Calculated properties

Task: estimate the r2SCAN result for the α-CuAlBr4 (101) surface (film thickness 5.0 Å).
Answer: E_vac − E_VBM 6.10 eV

Q: What does OFR2 give for the AgAlS2 (100) surface [Pna2_1] (film thickness 9.9 Å)?
A: The E_vac − E_VBM is 5.89 eV.